Computed values

crystal	symmetry	system	theory	remark	result
Nb1 Si2 Ta2	P4/mbm	-	HISS	-	calculated band gap 0.00 eV
Be1 Se2 Te2 Zn3	Pmm2	at 1.5 gigapascals	r2SCAN	-	calculated band gap 1.98 eV
Cu1 Ti1 W1	P4/nmm	-	r2SCAN	-	volume 14.6 Å³/atom
Al1 As1 O6 Sr2	Fm-3m	+2% uniaxial deformation along [111]	PBEsol	-	volume 10.9 Å³/atom
MgZnGa6	P4/mmm	-	HSE06	-	volume 18.0 Å³/atom
Al3 As3 Ga4 N4	R3m	-	HSE06	-	calculated band gap 0.00 eV
Ca4 Ga2 O13 Sc4	I-42m	-	r2SCAN	-	highest zone-centre vibration of the computed cell 716.5 cm⁻¹; energy of mixing from Ca4Sc6O13 and Ca4Ga6O13 in the I-43m structure 3.249 meV/atom
Sn1 Te4 V1	P-6m2	-	optB86b-vdW	-	density of states within about 0.2 eV of the Fermi level 0.521 states/eV per atom; spin polarisation near the Fermi level -14.32 %; largest spin moment on one atom 0.959 μB
Li2GaAlO4	I-4	-	HSEsol	-	calculated band gap 6.06 eV
Ba2 F2 Hg1 Te2	P-4m2	-	PBEsol	doubtful	mean electronic relative permittivity 6.581; long-wavelength refractive index (mean over directions) 2.565
Hf1 La1 Ni2	Amm2	-	HSE06	-	formation energy -0.26 eV/atom
Ca2 Cd3 O6 Sr1	C2/m	-	WC	doubtful: it includes the strain energy of another functional's geometry	formation energy -2.03 eV/atom
Pb3 Se1 Sn2 Te4	R-3m	-	PBEsol0	-	calculated smallest direct gap 1.024 eV
F2 H3	P1	at 6 gigapascals	rVV10	without LO-TO splitting	highest zone-center phonon frequency 4398 cm-1
Pb1 Ta2	I4/mmm	-	M06-SX	-	calculated band gap 0.00 eV
Nb2B3	Imm2	-	PBEsol	-	electron-phonon coupling constant λ 0.609; electrons' mean free path at 300 K 3.730 nm
In2GaAlAs4	P3m1	on the lattice of In2GaAlP4	PBEsol	-	lowest optical phonon at the zone centre (negative if imaginary) 18.61 cm⁻¹
C5 N1 V3 Zr3	P4/mmm	-	r2SCAN	doubtful	spin polarisation near the Fermi level 38.42 %
Mo1 V1	Pm-3m	-	PBEsol	-	calculated band gap 0.00 eV
C3 Nb1 Ta1 W2	R3m	-	r²SCAN+SOC	-	formation energy -0.23 eV/atom
CsRb2BiF6	R3	+1% biaxial strain in the (0001) plane	r²SCAN+SOC	-	energy relative to the unstrained cell 0.701 meV/atom; mean in-plane stress, positive in tension 0.498 GPa
In2Ga3P3Se3	Pmm2	-	SCAN+rVV10	-	mean electron effective mass 0.13 m_e
ordered Ba0.5Sr0.5IBr	Pmn21	-	optB88-vdW	doubtful: it includes the strain energy of another functional's geometry	formation energy -2.41 eV/atom
Al1 Rh1 Ta1	Imma	lattice parameters set to TaCuAl values	HSE06	-	density of states within about 0.2 eV of the Fermi level 0.678 states/eV per atom